First-principles data

## bare bixbyite In2O3(111), S atom (bonded to H and C, and to In of the surface; donating an H bond to O) of intact adsorbed EtSH, coverage 0.56 per nm²
r2SCAN ΔSCF on r2SCAN+rVV10 geometries results
remark: not checked against measurements; at best metastable, as a reacted form is lower
S 2p3/2 binding energy minus that of S attached to H and C in gaseous CH3CH2SH: -0.23 eV
initial-state part of the S 2p3/2 shift (relative to S bonded to H and C in gaseous EtSH): 1.59 eV
final-state (screening) part of the S 2p3/2 shift (relative to S bonded to H and C in gaseous EtSH): -1.82 eV

## hexagonal La2O3 in P-3m1, C on O's site, net spin 1 μB at charge +3 and 2 μB at charge +2, in a metastable form at charge +2
r2SCAN meta-GGA results
remark: one charge is never the lowest (negative U); the host also self-traps holes; such energies were too low in their lab check
vertical emission energy for radiative capture of a hole by the defect in charge state +2: 2.23 eV

## an extra Ir atom in amorphous GeSe, charge +1, mean over cells' lowest sites
r2SCAN meta-GGA results
remark: a learned potential made the glass
QB(Ir): -0.41 e
total spin moment M_tot: 0.0 Bohr magnetons

## aqueous Ge–Ge hydrolysis of the germanium model cluster Ge(OH)₂F–GeH₃, model with 3 extra explicit waters, reacting associatively in pure water
ωB97M-V/SMD//B3LYP-D4 results
remark: this method missed its lab check; a structure keeps a stray imaginary mode
Gibbs free energy change from the separated reactants to the product complex at 25 °C: 26.9 kJ mol⁻¹

## Ni at the Σ9 (111)/(-1-15)[1-10] ATGB of fcc Cu, segregation site: most compressed Cu, boundary area per solute atom = 1.00 nm²
r2SCAN meta-GGA results
remark: this method missed its lab check
segregation energy ΔE_seg from a bulk Cu substitutional site (negative if bound): 0.00 eV

## a-Al₂O₃/a-InGa₃Zn₂O₈ stack, O atom (bonded to 1 Ga at 1.84 Å and 2 Zn at 1.89 to 1.92 Å; 2.7 Å from the defect's centre; 1.4 Å into the amorphous InGa3Zn2O8 from the interface) at a Ga vacancy with added H (charge -2; 1.6 Å into the amorphous InGa3Zn2O8 from the interface) in a stack
HSE06 ΔSCF results
remark: atoms' shifts narrowly missed their lab check; one small model of the interface; includes a wider rearrangement of the stack; atoms move off their sites
core-level shift (CLS) of O 1s from its mean binding energy inside the pristine (defect-free) amorphous InGa₃Zn₂O₈: -1.47 eV

## bare InP(110), reaction H2S(g) → SH* + H* (dissociative adsorption; SH goes to the In atom and H to the P atom) at two top atoms that face each other across a trough (bare In and bare P), in-plane supercell area of 1.47 nm²
HSE06-D3(BJ)//r2SCAN+rVV10 results
remark: its k-points omit Γ, so the gap may be too wide
calculated E_LUMO − E_HOMO of the thin slab before the step (surface states counted): 2.37 eV
highest occupied level of the slab relative to the vacuum level before the reaction: -5.83 eV
pre-reaction slab LUMO (vs. vacuum): -3.46 eV
calculated transition-state bandgap of the thin slab with surface states included: 2.37 eV
calculated thin-slab Eg including surface states in the adsorbed-product state: 2.30 eV

## cubic IrAl in #221, sodium diffusion by exchange with a vacancy, Al-site substitutional–vacancy pair, vacancy also on the Al site
RPBE on r2SCAN geometries results
remark: not checked against measurements; may not be converged with the cell's size
binding energy of the solute–vacancy pair (positive values mean binding): -0.28 eV